DFT results

With r2SCAN+rVV10, we obtain for a polar o-phase (Pca21) ZrO2 (111) film with 6 layers of metal ions and vacuum on both sides (P ∥ c, 1 × (OH⁻ at +P, H⁺ at −P), 2 Gd_Zr + 1 V_O per 46 Å² cell, dopants mid-film) (remark: not checked against measurements; the doped film is only metastable) a dissolution energy of bixbyite Gd2O3 with displaced host cations forming monoclinic ZrO2 of 0.170 eV per Gd.